First-principles data

Calculations on CdO (Fm-3m) with PET-OMAD, harmonic, on a structure that the potential relaxed and DFT didn't yield a zone-centre transverse optical phonon frequency of 264 cm-1. Experimentally, it has a zone-centre TO phonon of 262 cm⁻¹.

With r2SCAN+D3, we obtain for layered lithium cobalt oxide (remark: the highest polar mode's) a zone-centre transverse optical phonon frequency of 592 cm-1.

Calculations on CaWO$_{4}$ (calcium tungstate) (I4$_{1}$/a) with DFT (r2SCAN) (remark: the highest polar mode's) yield a zone-centre transverse optical phonon frequency of 793 cm-1.

Calculations on rock-salt sodium chloride (Fm-3m) with LAK yield a zone-centre transverse optical phonon frequency of 185 cm-1. As measured, it has a zone-centre TO phonon of 164 cm⁻¹ (cubic).

Calculations on CsCl-type TlI (Pm-3m) with B3LYP (remark: negative for an imaginary frequency, so the structure is unstable in this method) yield a zone-centre transverse optical phonon frequency of -20.9 cm-1. Experimentally, it has a zone-centre TO phonon of 53 cm⁻¹ (CsCl type, infrared absorption).

With r2SCAN+U, we obtain for T′-neodymium cuprate (remark: the highest polar mode's) a zone-centre transverse optical phonon frequency of 513 cm-1.

Calculations on zero-dimensional perovskite tetracesium lead hexabromide (R-3c) with DFT (PBE) (remark: the highest polar mode's) yield a zone-centre transverse optical phonon frequency of 97.1 cm-1.

With r2SCANh, we obtain for cubic perovskite rubidium cobalt fluoride (remark: the highest polar mode's) a zone-centre transverse optical phonon frequency of 391 cm-1.

Calculations on Bi2Mo2O9 (P21/c) with DFT (LDA) (remark: the highest polar mode's) yield a zone-centre transverse optical phonon frequency of 912 cm-1.

Calculations on indium monotelluride-II with MS2 yield a zone-centre transverse optical phonon frequency of 91.6 cm-1.

With PBE+U, we obtain for spinel zinc chromite (remark: the highest polar mode's) a zone-centre transverse optical phonon frequency of 573 cm-1.

With revPBE, we obtain for tetragonal barium molybdate (remark: the highest polar mode's) a zone-centre transverse optical phonon frequency of 780 cm-1.